Crystal & Space group & measured & Method & Theoretical VBM–CBM gap [eV] \\
\hline
alpha-Ga2O3 & R-3c & band gap 5.1 eV (α, corundum) & PW91 & 2.76 \\